According to SCAN, antiperovskite Cu4N (space group Pm-3m) has a DOS within ~0.4 eV of E$_F$ of 0.330 states/eV per atom.
At the HISS level, Hf4TaSe5Te5 (space group P3m1) shows a DOS within ~0.4 eV of E$_F$ of 0.183 states/eV per atom.
According to PET-OMat-S+D3(BJ) (machine-learned potential), Pt$_2$AgS$_3$ (space group P-3m1) has a formation energy of -0.4 eV/atom.
At the r2SCAN+SOC level, Ru substituting for Zr in AlB2-type ZrB2 (space group P6/mmm) (1 in 8) shows a substitution energy E$_{sub}$ of 4.2 eV.
According to mBEEF, a neutral Ir vacancy in Ti2Ir2In (space group P4/mbm) (40-atom cell, from the pure elements) (remark: doubtful: it includes the strain energy of another functional's geometry) has a defect formation enthalpy ΔH$_f$ of 2.4 eV.
According to HSE, the neutral N vacancy (VN) (next to 6 Zr) in Zr$_3$TaN$_4$ (space group R-3m) (32-atom cell) has a DOS within ~0.4 eV of E$_F$ of 0.303 states/eV per atom.
According to DFT-LDA, SrCF (space group C2/m) has a theoretical E$_g$ (direct) of 3.443 eV.
At the r²SCAN level, neutral O in an interstitial position ($\mathrm{O_{i}}$) in La$_2$Pd$_4$InGe$_3$ (space group P-4m2) (30-atom cell) shows a DOS within ~0.4 eV of E$_F$ of 0.477 states/eV per atom.
According to vdW-DF, Pb substituting for Al (site 2 of 2) in SrAl2Te4 (space group P4/nbm) (1 in 8) has a theoretical width of the largest electronic gap close to E$_F$ of 1.416 eV and a theoretical energy separation between the highest filled and lowest empty states of 0.000 eV.
According to GGA-PBEsol, TiMo2Ga2 (space group P4/mbm) has a compression modulus of 192 GPa.
At the HSE level, Zr substituting for V in TaV2C2 (space group R-3m) (1 in 14) shows a DOS within ~0.4 eV of E$_F$ of 0.351 states/eV per atom.
According to r²SCAN, the Nb$_8$Ir (010) surface (space group Fmmm) (9.7 Å film) has an average nearest-neighbor distance of 2.678 Å, a height difference between the highest and lowest nuclei in the film of 8.296 Å and a min. internuclear distance of 2.525 Å.
At the SCAN level, the (11-20) surface of AgBr3 (space group R-3m) (6.3 Å film) shows a VBM depth below vacuum of 6.5 eV.
At the r²SCAN level, ordered Cd$_{0.8}$Mg$_{0.2}$S$_{0.6}$Se$_{0.4}$ (space group Cm) shows an effective mass of electrons of 0.16 m0.
According to SG4, ZrNbVGe6 (space group P2) has a formation energy of -0.5 eV/atom.
At the GGA-PBEsol level, the Hf$_2$Pd$_3$In (10-10) surface (space group P-3m1) (4.0 Å film) shows a work function φ of 4.1 eV.